Computed values

| compound | space group | case | functional | remark | result |
|---|---|---|---|---|---|
| GaAl2BSb4 | Pm | - | LDA | - | formation enthalpy 0.09 eV/atom |
| Mo₅NbRh₂ | P-4m2 | - | LDA | - | electronic density of states near the Fermi level (within about 0.2 eV) 1.281 states/eV per atom |
| ordered Sn₀.₅Ge₁.₅O₃ | R3 | pressurized to 1.5 GPa | r2SCAN+rVV10 | without LO-TO splitting | maximum zone-center phonon frequency (no LO-TO splitting) 679 1/cm |
| Mg4PdIn | I422 | - | HSE | without LO-TO splitting | maximum zone-center phonon frequency (no LO-TO splitting) 265 1/cm |
| Nb2CSb | R-3m | - | PET-OMat-S (machine-learned potential) | - | lowest q = 0 optical phonon frequency ν_opt (minus sign if imaginary) 91.52 1/cm |
| zinc-blende MgS | - | - | r²SCAN | - | average lattice thermal conductivity at 300 K 44.27 W/(m·K); lattice thermal conductivity (κxx + κyy + κzz)/3 at 300 K with one isotope per element 47.00 W/(m·K) |
| Ti₂TaN₃ | I4/mmm | - | GGA-PBEsol | without LO-TO splitting | maximum zone-center phonon frequency (no LO-TO splitting) 626 1/cm |
| trigonal BaSi2 | P-3m1 | +0.75% biaxial strain in the (0001) plane | r²SCAN | - | electronic density of states near the Fermi level (within about 0.2 eV) 0.295 states/eV per atom; Fermi-surface average of vF 5.677 10⁵ m/s; direction-averaged Drude plasma frequency 3.423 eV; in-plane Drude plasma frequency 3.668 eV; c-axis Drude plasma frequency 2.870 eV; ⟨ρλ⟩ (orientational average) 28.02 10⁻¹⁶ Ω m² |